electron-induced dipolar dissociation of gaseous ScCl3(CO) into Cl⁻ and ScCl2(CO)⁺ by r²SCAN-D4//ωB97X-D3(BJ) (remark: not checked against measurements) -> E_th (thermochemical, 0 K) 8.31 eV
gas-phase dissociative ionization e⁻ + In(NMe2)2 → In(NMe2)⁺ + NMe2 + 2 e⁻ by B2GP-PLYP-D3(BJ)//ωB97X-D3(BJ) (remark: not checked against measurements) -> E_th (thermochemical, 0 K) 7.45 eV
gas-phase dissociative electron attachment e⁻ + AsHPh → AsH + Ph⁻ by B2GP-PLYP-D3(BJ)//ωB97X-D3(BJ) (remark: not checked against measurements) -> E_th (thermochemical, 0 K) 2.01 eV
gas-phase dissociative electron attachment e⁻ + MoCl3(OMe) → MoCl3 + OCH3⁻ by CCSD(T)//ωB97X-D3(BJ) (remark: not checked against measurements) -> E_th (thermochemical, 0 K) 1.81 eV
dissociative attachment reaction e⁻ + Ir(OAc)2(g) → Ir(OAc)⁻(g, rearranged) + OAc(g) by PBE0-D3(BJ)//ωB97X-D3(BJ) (remark: not checked against measurements; a ground state's spin is unsure) -> E_th (thermochemical, 0 K) 3.13 eV
the gas-phase ion-pair formation e⁻ + Me-amd → CH3NC(CH3)N⁺ (rearranged) + CH3⁻ + e⁻, parent molecule: the neutral radical of the N,N'-dimethylacetamidinato ligand by B2GP-PLYP-D3(BJ)//ωB97X-D3(BJ) (remark: not checked against measurements) -> E_th (thermochemical, 0 K) 9.65 eV
electron-induced dipolar dissociation of gaseous RuCl2Br2 into Cl⁻ and RuClBr2⁺ by r²SCAN-D4//ωB97X-D3(BJ) (remark: not checked against measurements; a ground state's spin is unsure) -> E_th (thermochemical, 0 K) 8.02 eV
gas-phase dissociative electron attachment e⁻ + Al(iBu)Cl2 → AlCl2 + iBu⁻ by CCSD(T)//ωB97X-D3(BJ) (remark: not checked against measurements) -> E_th (thermochemical, 0 K) 3.34 eV
the gas-phase dissociative ionization e⁻ + TiF2(NMe2) → TiF2 + NMe2⁺ + 2 e⁻ by ωB97M-V//ωB97X-D3(BJ) (remark: not checked against measurements; unsure, as CCSD(T) disagrees; a ground state's spin is unsure; the ion is taken intact, though it has a lower isomer) -> E_th (thermochemical, 0 K) 12.41 eV
gas-phase electron-impact dissociative ionization MgFCl + e⁻ → F⁺ + MgCl + 2e⁻ by PBE0-D3(BJ)//ωB97X-D3(BJ) (remark: not checked against measurements) -> E_th (thermochemical, 0 K) 23.15 eV
electron-induced dipolar dissociation of gaseous SnH3(NH2) into H⁻ and SnH2(NH2)⁺ by r²SCAN-D4//ωB97X-D3(BJ) (remark: not checked against measurements) -> E_th (thermochemical, 0 K) 9.29 eV
gas-phase dissociative ionization e⁻ + WO2(OiPr)2 → WO(OiPr)2⁺ + O + 2 e⁻ by ωB97M-V//ωB97X-D3(BJ) (remark: not checked against measurements) -> E_th (thermochemical, 0 K) 13.83 eV